An O atom (bonded to 1 In, 1 Ga and 1 Zn; 3.45 Å from the defect) at interstitial H (charge -1; as a hydroxyl; nearest metals In at 2.7 Å, In at 2.8 Å, Ga at 3.2 Å, In at 3.5 Å and Zn at 3.5 Å) in a-InGaZnO4 (cooling rate 270 K/ps) was studied in DFT-r2SCAN (remark: such values missed their lab check; a learned potential made the glass; it may ionize in a larger cell; metals trap two of the electrons, and in HSE06 such forms are almost never as stable as charge +1), where its quadrupole coupling C_Q of ¹⁷O equals 5.86 MHz and its field-gradient asymmetry η equals 0.40.